Calculations on KAlTaO3F3 (Ima2) with DFT-HSE06 yield a calculated E_gap of 6.5 eV.

With DFT-HSE06, we obtain for Sn2GeO6 (Pbcn) a calculated E_gap of 3.2 eV.